DFT results

fluorinated α-Al2O3(0001), with 10.2 F per nm², reaction Al* + PMe3(g) → Al(PMe3)* at a top Al atom (originally bonded to 3 F and 3 O), in a rebuilt form of the surface, 1.37 nm² cell by RPBE//r2SCAN+rVV10 (remark: not checked against measurements; a state may be metastable; the starting site has a lower form; the surface has many rebuilt forms, and lower ones may exist) -> ligand-uptake reaction energy -0.98 eV
α-AlF3(01-12) at its fivefold site, reaction Al* + F* + SiH4(g) → AlH* + SiH3F(g) at a top Al atom (originally bonded to 5 F), 1.92 nm² cell by rev-vdW-DF2//r2SCAN+rVV10 (remark: not checked against measurements; a state may be metastable) -> ligand-uptake reaction energy 1.05 eV
bare monoclinic HfO2(-111), reaction Hf* + Hacnac(g) → Hf(acnac)* + H* (on O) (acnac = 4-iminopent-2-en-2-olate) at a top Hf atom (originally bonded to 6 O), 1.31 nm² cell by HSE06-D3(BJ)//r2SCAN+rVV10 (remark: not checked against measurements) -> ligand-uptake reaction energy -2.61 eV